SnAuCu [I4mm] by PBEsol -> calculated electronic band gap 0.00 eV
Na$_{2}$CsBN$_{2}$ [I4/mmm] by HSE06 -> calculated electronic band gap 3.58 eV